First-principles data

WC-type vanadium mononitride, under uniaxial strain of +1% in the [11̄00] direction by rSCAN (remark: doubtful) -> DOS within ~0.2 eV of EF 0.107 states/eV per atom
Co1 Fe1 in Pm3̄m, under uniaxial strain of +3% in the [111] direction by GGA-PBEsol -> DOS within ~0.2 eV of EF 0.752 states/eV per atom, spin polarization around the Fermi energy -63.18 %, maximum site-projected spin moment 2.712 μ_B, strain energy 9.554 meV per atom, axial stress under uniaxial loading (tensile positive) 9.323 GPa; vs lab value: unstrained Co1 Fe1 (Pm-3m): ordered moment 2.8 μB (for Fe, ordered alloy, approximate, neutron diffraction and magnetization)